Calculated properties

* CoNi intermetallic (No. 166): DFT-PBEsol formation enthalpy 0.0 eV atom⁻¹
* SrCa$_{3}$Cu$_{4}$ intermetallic (No. 156): BEEF-vdW (remark: doubtful: it includes the strain energy of another functional's geometry) formation enthalpy -0.1 eV atom⁻¹
* TaPd$_{2}$Ni intermetallic (No. 139): SCAN+rVV10 formation enthalpy -0.4 eV atom⁻¹
* copper indium tin antimonide (Cu$_{4}$In$_{2}$SnSb) (No. 6): MACE-MPA-0 (machine-learned potential) formation enthalpy 0.0 eV atom⁻¹
* ZrGaAl$_{2}$ intermetallic (No. 123): DFT (LDA) formation enthalpy -0.5 eV atom⁻¹
* MgCdMn$_{4}$S$_{2}$Se$_{4}$ (No. 1): DFT-PBEsol (remark: not the ground state) formation enthalpy -0.5 eV atom⁻¹
* Hf2S2TeSe (Imm2): DFT-PBEsol formation enthalpy -1.3 eV atom⁻¹
* TaHf$_{7}$ intermetallic (No. 139): DFT-r2SCAN (remark: doubtful: the cells may differ in a second way, such as a distortion that only some of them made, so their differences needn't come from the stated change) formation enthalpy 0.2 eV atom⁻¹
* ZrPtO4 (I41md): DFT (LDA) (remark: doubtful: it includes the strain energy of another functional's geometry) formation enthalpy -2.3 eV atom⁻¹
* gold vanadium oxide (Au$_{3}$VO$_{4}$) (No. 121): DFT-PBEsol formation enthalpy -0.6 eV atom⁻¹
* TiMnAu6 (P4/mmm): DFT-PBEsol formation enthalpy -0.1 eV atom⁻¹
* Y6IrO12 (R-3): N12 (remark: doubtful: it includes the strain energy of another functional's geometry) formation enthalpy -3.0 eV atom⁻¹
* Ti$_{2}$Rh$_{2}$In intermetallic (No. 127): DFT (LDA) (remark: doubtful: it includes the strain energy of another functional's geometry) formation enthalpy -0.6 eV atom⁻¹
* BaPd$_{2}$Zn intermetallic (No. 59): DFT-PBEsol formation enthalpy -0.5 eV atom⁻¹
* CaO2 (I41/amd): AM05 (remark: doubtful: it includes the strain energy of another functional's geometry) formation enthalpy -1.2 eV atom⁻¹; vs measured: CaO2 (CaC2 type, I4/mmm): formation enthalpy -2.277 eV/atom (298 K)
* Pd$_{9}$AlSn$_{2}$ intermetallic (No. 123): DFT-PBEsol formation enthalpy -0.6 eV atom⁻¹
* rhombohedral CsPbF$_{3}$: LAK formation enthalpy -2.9 eV atom⁻¹
* silver aluminum sulfide (AgAlS$_{2}$) (No. 160): PET-MAD-S 1.6 (machine-learned potential) formation enthalpy -0.9 eV atom⁻¹
* thallium platinum bismuth oxide (TlPtBiO$_{6}$) (No. 149): vdW-DF2 (remark: doubtful: it includes the strain energy of another functional's geometry) formation enthalpy -0.7 eV atom⁻¹
* spinel Fe$_{2}$TiO$_{4}$ (No. 227): DFT-r2SCAN formation enthalpy -2.2 eV atom⁻¹; vs measured: formation enthalpy -2.21 eV/atom (spinel, 298 K)
* In$_{4}$S$_{4}$TeSe (No. 8): DFT (LDA) (remark: doubtful: it includes the strain energy of another functional's geometry) formation enthalpy -0.6 eV atom⁻¹
* Y$_{4}$OTe$_{5}$ (No. 12): MACE-MPA-0 (machine-learned potential) formation enthalpy -1.6 eV atom⁻¹
* calcium magnesium fluoride (CaMgF$_{4}$) (No. 63): MS-B86bl (remark: doubtful: it includes the strain energy of another functional's geometry) formation enthalpy -3.5 eV atom⁻¹
* Cr$_{2}$Rh$_{2}$CoNi intermetallic (No. 6): DFT-PBEsol formation enthalpy -0.1 eV atom⁻¹
* Ti4CoO8 (C2/m): DFT-PBEsol formation enthalpy -2.7 eV atom⁻¹
* Pb$_{2}$Si$_{11}$C (No. 44): DFT (LDA) (remark: doubtful: it includes the strain energy of another functional's geometry) formation enthalpy 0.3 eV atom⁻¹
* Cu$_{2}$HgSiTe$_{3}$S (No. 7): PET-MAD-S 1.6+D3(BJ) (machine-learned potential) formation enthalpy -0.2 eV atom⁻¹
* Mg$_{2}$ScAl intermetallic (No. 139): DFT-PBEsol formation enthalpy -0.2 eV atom⁻¹
* hafnium phosphide (Hf$_{5}$P$_{4}$) (No. 87): PET-OMAD-S (machine-learned potential) formation enthalpy -1.0 eV atom⁻¹
* Y$_{2}$Cu$_{2}$Al intermetallic (No. 65): BEEF-vdW formation enthalpy -0.4 eV atom⁻¹
* Sc$_{4}$IrCoAu$_{2}$ intermetallic (No. 166): DFT-PBEsol formation enthalpy -0.7 eV atom⁻¹
* lead zinc sulfide (Pb$_{3}$Zn$_{2}$S$_{5}$) (No. 139): r²SCAN+rVV10 formation enthalpy -0.6 eV atom⁻¹